First-principles data

| formula | space group | system | method | volume per atom [Å^3/atom] |
|---|---|---|---|---|
| Li2TaPO6 | P4/m | at 8 GPa | GGA-PBE | 9.3 |